Computed values

clean (001) surface of germanium with 2×1 periodicity, reaction GeH3C4H9(g) → GeH2C4H9* + H* (dissociative adsorption) at the two atoms of one dimer (bare Ge and bare Ge), slab model with a 2.56 nm² lateral cell
functional: r2SCAN+rVV10
product-state bond length of the newly formed Ge–Ge bond: 2.42 Å
d(H-Ge) of the new bond, product: 1.54 Å